DFT results

amorphous In-Ga-Zn oxide (In:Ga:Zn = 1:3:6), Zn atom (neighbours O at 1.92, 2.00 and 2.45 Å; H at 1.61 Å; nearest metal Zn at 2.75 Å; 1.61 Å from the defect) at an O vacancy with one H 2.5 Å away (charge -1; as H on metal; the missing O was bonded to 1 Ga and 2 Zn; the metals nearest to the vacant site are Zn at 1.3 Å, Ga at 1.7 Å, Ga at 2.8 Å, Zn at 2.9 Å and Zn at 3.4 Å) by r2SCAN meta-GGA (remark: such values missed their lab check; a learned potential made the glass; metals trap two of the electrons, and in HSE06 such forms are almost never as stable as charge +1) => ⁶⁷Zn C_Q 33.9 MHz, quadrupole asymmetry parameter η 0.58
As2Se3 with an amorphous structure, one NH3 molecule, transition state at a single cell's bottleneck: centre to nearest atom of the empty glass 2.03 Å, shortest guest–glass separation H···Se 2.57 Å by r2SCAN+rVV10 (remark: a learned potential made the glass; a lower path may be missing) => 7th highest harmonic frequency of the guest (host atoms fixed) 360 cm⁻¹, 8th highest harmonic frequency of the guest (host atoms fixed) 280 cm⁻¹, 9th highest harmonic frequency of the guest (host atoms fixed) 230 cm⁻¹, 10th highest harmonic frequency of the guest (host atoms fixed) 200 cm⁻¹, 11th highest harmonic frequency of the guest (host atoms fixed) 120 cm⁻¹
bare monoclinic HfO2(001), O atom (bonded to O, and to O of the surface) of intact adsorbed O3, coverage 0.95 per nm² by HSE06 ΔSCF on r2SCAN+rVV10 geometries (remark: its lab check passed, but had no case like this; the surface is metastable, as it has a lower form; at best metastable, as a reacted form is lower; a bond of the surface opens; less sure, as electrons probably drifted into a level that the hole pulls down) => O 1s core ionization energy (relative to the vacuum level of the surface with no adsorbate, calibrated using one experimental peak) 540.83 eV, O 1s core-level shift with respect to the substrate line 4.78 eV
ferroelectric LiTaO3, substitutional Au impurity at the Ta site (Au_{Ta}) by r2SCAN with HSE06 band edges (remark: a charge may not be stable) => ZPL energy for hole capture by the -1 charge state 2.73 eV, Franck-Condon shift d_FC for capture of a hole by a center of charge -1 1.07 eV, average phonon energy ⟨ħω⟩ for hole trapping at a defect of charge -1 70 meV, lower bound to the Huang-Rhys S factor for hole capture at a centre in charge state -1 15.3, classical barrier height E_b for nonradiative h⁺ capture at q = -1 0.64 eV, full width at half maximum of the emission band at 300 K for hole capture at charge -1 0.69 eV
bare (0001)-oriented titanium surface, ordered monolayer of the thiol C4H10S (R-SH → RS* + ½ H2, R = butyl), 2-molecule cell, 5.39 molecules/nm² by BEEF-vdW on rev-vdW-DF2 geometries (remark: this kind of calculation missed its lab check; r2SCAN+rVV10's magnetism here may be an artefact; such changes were mostly too negative; without spin, though the layer may be magnetic) => change in work function after coating (Δφ) -1.99 eV
reaction Al(N(CH3)2)* → Al* + N(CH3)2* on Al/Rh-terminated RhAl(110) precovered with 4.0 Cl per nm², supercell area of 1.01 nm² by harmonic transition-state theory on RPBE//rev-vdW-DF2 (remark: the layer rearranges into a higher form than its reference, and a lower one may exist; an adsorbed state may be short-lived; the barrier may be too high, as the path starts above the reactants' lowest state) => 300 °C reverse rate constant per site at unit coverages, log10(k/s⁻¹) 9.6
HfZrO4 (Pc, #7), substitutional N impurity at the O site (N_{O}), on the O sublattice with 2 Hf and 2 Zr neighbours, average bond length 2.19 Å, total magnetization 1 μB for q = +6 and 0 μB for q = +5 by r2SCAN meta-GGA (remark: it has rearranged away from the named sites; one charge is never the lowest (negative U); an unsure charge correction; one charge would lose its carrier to a band; a lower structure may be missing; such values missed their lab check) => luminescence band width at 0 K for capture of an electron by the defect with charge +6 0.51 eV
Ag-segregated Ru(0001)/3C-SiC(111) coincidence interface, Si-terminated, 1 solute per 0.76 nm², 4:3 surface unit cell match, twist angle 30°, SiC strain 1.4% and 1.4% by r2SCAN meta-GGA (remark: not checked against measurements; an idealized interface, with no sites tried inside the SiC) => impurity segregation energy from substitutional solution in bulk ruthenium, energetically most favourable site (negative if bound) -1.06 eV
MoC (P-6m2, #187), In diffusing by the vacancy mechanism, on the Mo sublattice, in a pair with one Mo vacancy by r2SCAN meta-GGA (remark: not checked against measurements; the host rearranges differently round the pair and the lone vacancy) => solute–vacancy binding energy (positive = attractive) 0.84 eV
tungsten-doped rutile GeO2 (P42/mnm), 2.08% Ge-site substitution, 7.5×10²⁰ cm⁻³, neutral dopants in periodic images, cell of undoped host at r2SCAN, D_2h, no SOC by LAK on r2SCAN geometries (remark: not checked against measurements; another form is close in energy, and other methods may prefer it) => theoretical second-lowest majority-spin in-gap impurity band, mean energy above the VBM 2.81 eV, theoretical bottom of the second majority-spin impurity band from the bottom of the gap, above the valence-band edge 2.81 eV, theoretical second-lowest majority-spin in-gap impurity band, top above E_VBM 2.82 eV, occupancy of the second-lowest majority-spin band of impurity states in the forbidden gap 98 %, fraction on the tungsten atom of the second-lowest majority-spin impurity band in the gap 70 %, weight of the second-lowest majority-spin in-gap impurity band on the atoms neighboring W 19 %
aqueous Si-N acid hydrolysis of SiF3-NHSiH3 (SiN cluster model) with H3O⁺, 4 additional explicit H₂O, etchant at 1 mol L⁻¹, associative reaction path by LC-ωPBE-D3(BJ)/SMD//B3LYP-D4 (remark: this method missed its lab check; the change with temperature is unreliable; probably too high, as the hydronium must stay beside the bond; ωB97M-V's Si-N barriers are far below those from measured etch rates) => log10 of the Eyring rate constant per bond (s⁻¹) at 80 °C and 1 M etchant 5.5, log10 of the Eyring rate constant per bond (s⁻¹) at 160 °C and 1 M etchant 5.1
clean rutile TiO2 (110) surface, ordered monolayer of C6H6O (R-OH → RO* + H*, R = phenyl, H* on a surface anion), 2-molecule cell, 3.49 molecules/nm² by rev-vdW-DF2 (remark: sensitive to the slab's thickness) => average number of bonds to the surface 1 per molecule, mean d(O_mol–Ti_surf) 1.84 angstrom
wurtzite-phase Al0.67Sc0.33N(0001) layer between two platinum (111) contacts held at the same potential, 8 cation monolayers, zigzag cation ordering, fcc Pt electrodes strained to the film's in-plane lattice, abrupt single-domain, electrode metal of the first plane at the top interface swapped for Ti, P pointing from the top interface toward the bottom one by PBEsol on r2SCAN+rVV10 geometries (remark: not checked against measurements; an electrode reconstructed) => normal component of the electric field within the film (negative if directed against the polarisation) 8.7 MV/cm
amorphous In-Ga-O with In:Ga = 2:1, O atom (neighbours Ga at 1.91 Å (which has 5 O), In at 2.00 Å (5 O), In at 2.11 Å (6 O); 2.51 Å from the defect) at interstitial H (charge -1; as H on metal; nearest metals In at 1.8 Å, In at 1.9 Å, In at 2.9 Å, In at 3.0 Å and Ga at 3.7 Å) by LAK on r2SCAN geometries (remark: such values missed their lab check; a learned potential made the glass; usually not the lowest form at this charge; the sign means little, as η is near 1) => C_Q(¹⁷O) -4.25 MHz, quadrupole asymmetry parameter η 0.97
Hf0.5Zr0.5O2:Ba (Pca2₁, 3.12% cation-site substitution, 1.56% of O sites vacant for charge balance), Zr16Hf15BaO63 SQS supercell, one configuration, matched to the polar phase's (001) plane at -3% biaxial strain, own lowest-energy orientation by DFT-LDA (remark: not checked against measurements) => total energy relative to the ferroelectric orthorhombic (Pca2_1) film -61.5 meV per formula unit
initially bare Ir(111), after adsorbing 5.2 O per nm², reaction H2O(g) → O(surface) + H2(g), 0.76 nm² cell by RPBE//r2SCAN+rVV10 (remark: r2SCAN+rVV10 missed its lab check) => mean reaction energy between zero coverage and this coverage 1.02 eV